β-trisilicon tetranitride in P6_3/m, no. 176, Fe interstitial (Fe_i), neutral defect with 2 unpaired electrons, concentration 1 × 10²⁰ cm⁻³, directionally averaged by PBEsol (partly with r2SCAN force constants) + T-matrix and Boltzmann transport (remark: the same calculation in r2SCAN missed its lab check; leaves out scattering by the defect's spin or reorientation; may not be converged in the phonon mesh; this method makes the pure crystal's conductivity far too high; rough, as an atom is too loosely held to be harmonic) -> defect-induced thermal resistivity at 300 K 4.3 m K/kW